CuSc2Se4 (space group Fd-3m), (100) surface, another cut by r²SCAN+rVV10 -> surface energy γ 0.72 J m-2
LaMn2Ge2 (space group I4/mmm), (001) surface by r2SCAN -> surface energy γ 1.20 J m-2